First-principles data

According to HSE06 hybrid DFT, α-lithium oxide has a computed min. direct gap of 7.193 eV.
At the HSE06 hybrid DFT level, monoclinic GaAlSSe2 [Cc] (remark: doubtful: it includes the strain energy of another functional's geometry) shows a ΔH_mix relative to Ga2SSe2 (I41md) and Al2SSe2 (I41md) of 2.145 meV atom⁻¹.
According to r2SCAN meta-GGA, rhombohedral BiTaNa2O6 [R3] (+1.6% biaxial strain parallel to (0001)) has a lowest zone-centre optic mode frequency (negative when imaginary) of 45.82 cm^-1, an average high-frequency dielectric constant of 5.246 and a static refractive index n(0) averaged over directions of 2.290.
According to PET-OMAD-S (machine-learned potential), orthorhombic ZnHgCd2S4 [Amm2] has an E_form of -0.6 eV/atom.